| Crystal | Space group | System | Functional | Remark | Result |
|---|---|---|---|---|---|
| BaPtAs2O8 | C2/m | - | DFT (r2SCAN) | doubtful | mh* (harmonic average over directions) 2.357 m₀ |
| ZrPtZn2 | F-43m | - | DFT (LDA) | - | computed VBM–CBM gap 0.0 eV |
| LaAgZn2 | F-43m | on the lattice of ScAgZn2 | DFT-PBEsol | - | DOS within ~0.2 eV of EF 0.286 states/eV per atom; mean Fermi velocity ⟨vF⟩ 5.583 10⁵ m/s; directionally averaged bare plasma frequency 3.873 eV; direction-averaged ρλ 21.03 10⁻¹⁶ Ω m² |
| PbCd₃SeS₃ | Cm, #8 | - | DFT-PBEsol | - | polycrystalline transverse sound velocity 1.281 km/s; θD^el 143.1 K |
| Mg3CdTe4 | P-43m | -1% uniaxial strain along [111] | PET-MAD-S 1.6 (machine-learned potential) | - | strain energy 0.447 meV per atom; longitudinal stress in uniaxial tension (+) or compression (−) -0.442 GPa |
| V2Co | I4/mcm | - | hybrid DFT (HSE06) | - | DOS within ~0.4 eV of EF 0.708 states/eV per atom |
| Mg₂Cd₂Zn₂SO₅ | C2, #5 | - | DFT (r2SCAN) | doubtful | average high-frequency dielectric constant 4.521; orientationally averaged refractive index in the long-wavelength limit 2.126 |
| Be2Br3I | Cm | - | r²SCAN+D3(BJ) | - | me* 0.56 m₀ |
| IBr (iodine(I) bromide) | P2₁/c, #14 | external pressure of 1 GPa | DFT (LDA) | - | computed VBM–CBM gap 1.1 eV |
| NaNiO₂ (sodium nickel dioxide) | P2₁/c, #14 | - | BEEF-vdW | - | computed VBM–CBM gap 0.0 eV |
| Cu₂P | Fm3̄m, #225 | - | DFT-PBEsol | - | E_f -0.1 eV/atom |
| RhNiSb | P4/nmm, #129 | - | hybrid DFT (HSE06) | - | V/N 15 Å^3/atom |